Simulation summary

| compound | symmetry | system | functional | bulk modulus B [GPa] |
|---|---|---|---|---|
| Cu3KRbCsAsP | R3m | 1 + 1 superlattice | PBEsol | 24 |
| Lu2BiO2 | I4/mmm | - | MACE-MPA-0 (machine-learned potential) | 76 |
| SrCaGe2O6 | Pmma | 2 + 2 superlattice | MACE-MPA-0 (machine-learned potential) | 160 |
| ordered HfTa0.5Nb0.5Cr4 | P-4m2 | 1 + 1 superlattice | MACE-MPA-0 (machine-learned potential) | 203 |
| BaWNiAs2 | I-4m2 | - | SevenNet-0 (machine-learned potential) | 57 |
| U2AsPS2 | P4/nmm | 1 + 1 superlattice | PET-OMat-S (machine-learned potential) | 93 |
| Sc6BC | P2/m | 1 + 1 superlattice | PET-OMat-S (machine-learned potential) | 59 |
| La2VWN4 | P4/mmm | 1 + 1 superlattice | PBEsol | 195 |
| NiPtFe | P-6m2 | - | MACE-MPA-0 (machine-learned potential) | 200 |
| ZrVPt4Ga2 | P-3m1 | 2 + 2 superlattice | PBEsol | 205 |
| Mn2Mo2Fe | P4/n | 2 + 2 superlattice | SevenNet-l3i5 (machine-learned potential) | 232 |
| V4C2SnGe | P-3m1 | 2 + 2 superlattice | PBEsol | 182 |
| Pt2CoMnFe4 | P-6m2 | 1 + 1 superlattice | PET-OMat-S (machine-learned potential) | 214 |
| ordered PbSe0.5S0.5 | P-3m1 | 3 + 3 superlattice | PBEsol | 57 |
| AlIrFeTi | F-43m | - | PET-OMat-S (machine-learned potential) | 204 |
| Ti6CN2 | P-31m | - | MACE-MPA-0 (machine-learned potential) | 167 |